Al$_5$P$_4$As (Imm2) by PET-MAD-S 1.6 (machine-learned potential) -> volume 21 Å³ per atom
La$_3$As$_2$Sb (P-3m1) by HSEsol -> elastic constant C$_{33}$ 107.7 GPa, elastic constant C$_{44}$ 58.02 GPa, VRH Poisson's ratio 0.246, polycrystalline longitudinal sound velocity 4.452 km s⁻¹, shear sound speed (polycrystalline) 2.583 km s⁻¹, Debye temperature from elastic constants 273.4 K
Fe2Ga2Ge (P-3m1) by SevenNet-0 (machine-learned potential) (remark: not the ground state) -> polycrystalline shear modulus in the Voigt-Reuss-Hill approximation 23.10 GPa, E$_{VRH}$ 63.70 GPa, elastic constant C$_{11}$ 120.4 GPa, elastic constant C$_{12}$ 88.65 GPa, elastic constant C$_{13}$ 52.70 GPa, elastic constant C$_{33}$ 159.4 GPa
Sr$_4$PbS$_5$ (I4/mmm) by rSCAN -> directional harmonic mean hole mass ⟨1/m$_h$*⟩⁻¹ 0.263 mₑ